First-principles data

Calculations on a neutral Ga vacancy (next to 3 La and 6 Mg) in Mg3La3TlGa2 (space group P3) (27-atom cell) with PBEsol0 (remark: doubtful) yield a net spin magnetic moment per cell of 3 Bohr magnetons.

Calculations on a neutral In vacancy (site 1 of 2) in InAlP2 (space group P3m1) (32-atom cell) with LDA (remark: doubtful) yield a net spin magnetic moment per cell of 1.016 Bohr magnetons.

With PBEsol, we obtain for Fe substituting for Zn in MgZn2O3 (space group I-4m2) (under -2.4% of biaxial strain in the (001) plane, 1 in 18) (remark: doubtful: the moment doesn't fit the electron count, so bands are partly filled on this k-mesh) a net spin magnetic moment per cell of 4.383 Bohr magnetons and a largest atomic spin magnetic moment of 3.315 Bohr magnetons.

Calculations on a neutral vacant gallium site in rhombohedral GaAlO<sub>3</sub> (space group R-3) (supercell of 40 atoms) with PBE yield a net spin magnetic moment per cell of 3 Bohr magnetons and a largest atomic spin magnetic moment of 0.443 Bohr magnetons.

Calculations on neutral antisite copper on the scandium sublattice in hexagonal delafossite ScCuO<sub>2</sub> (supercell of 32 atoms) with PBE yield a net spin magnetic moment per cell of 1.999 Bohr magnetons and a largest atomic spin magnetic moment of 0.709 Bohr magnetons.

With MS2, we obtain for a nitrogen-for-oxygen substitution (site 2 of 3) in orthorhombic Ta<sub>2</sub>O<sub>5</sub> (space group Cmmm) (20% N doping) a net spin magnetic moment per cell of 1 Bohr magnetons and a largest atomic spin magnetic moment of 0.253 Bohr magnetons.

With r2SCAN, we obtain for a neutral vacant hafnium site (site 1 of 2) in orthorhombic ordered Hf<sub>0.75</sub>Zr<sub>0.25</sub>O<sub>2</sub> (space group Amm2) (supercell of 24 atoms) a net spin magnetic moment per cell of 4 Bohr magnetons and a largest atomic spin magnetic moment of 0.677 Bohr magnetons.

With revTPSS, we obtain for a gallium-for-beryllium substitution in β-BeO (substitution level 1/16) a net spin magnetic moment per cell of 0.969 Bohr magnetons and a largest atomic spin magnetic moment of 0.296 Bohr magnetons.

Calculations on a nitrogen-for-oxygen substitution in CaCl2-type GeO<sub>2</sub> (biaxial ε<sub>∥</sub> = -1% on (100), doping level 1/16) with SCAN yield a net spin magnetic moment per cell of 1 Bohr magnetons and a largest atomic spin magnetic moment of 0.634 Bohr magnetons.

Calculations on an aluminum-for-zinc substitution (site 1 of 4) in monoclinic MnZn<sub>4</sub>Se<sub>5</sub> (space group Cm) (substitution level 1/12) with r2SCAN yield a net spin magnetic moment per cell of 14 Bohr magnetons and a largest atomic spin magnetic moment of 4.159 Bohr magnetons.

Calculations on a gallium-for-cadmium substitution (site 3 of 6) in trigonal Cd<sub>6</sub>Se<sub>5</sub>Te (space group P3m1) (substitution level 1/18) with PBEsol (remark: doubtful: the moment doesn't fit the electron count, so bands are partly filled on this k-mesh) yield a net spin magnetic moment per cell of 0.556 Bohr magnetons and a largest atomic spin magnetic moment of 0.113 Bohr magnetons.

Calculations on a carbon-for-nitrogen substitution (site 3 of 4) in monoclinic ordered Sc<sub>0.25</sub>In<sub>0.75</sub>N (space group Pm) (6.25% C doping) with PBEsol yield a net spin magnetic moment per cell of 0.913 Bohr magnetons and a largest atomic spin magnetic moment of 0.178 Bohr magnetons.

With PBEsol, we obtain for a nickel-for-manganese substitution in monoclinic Mg<sub>3</sub>MnO<sub>4</sub> (space group C2/m) (substitution level 1/6) a net spin magnetic moment per cell of 3 Bohr magnetons and a largest atomic spin magnetic moment of 4.027 Bohr magnetons.

Calculations on a neutral O vacancy (site 2 of 3) in NaTiSi2O6 (space group C2/c) (40-atom cell) with PBE yield a net spin magnetic moment per cell of 4 Bohr magnetons and a largest atomic spin magnetic moment of 0.914 Bohr magnetons.

With r²SCAN+rVV10, we obtain for a neutral niobium self-interstitial in stibiocolumbite (SbNbO<sub>4</sub>) (supercell of 48 atoms) a net spin magnetic moment per cell of 1 Bohr magnetons and a largest atomic spin magnetic moment of 0.278 Bohr magnetons.

With LDA, we obtain for a neutral vacant sulfur site in trigonal ordered Hf<sub>0.5</sub>Zr<sub>0.5</sub>SSe (space group P-3m1) (supercell of 24 atoms) (remark: doubtful: the moment doesn't fit the electron count, so bands are partly filled on this k-mesh) a net spin magnetic moment per cell of 0.702 Bohr magnetons and a largest atomic spin magnetic moment of 0.169 Bohr magnetons.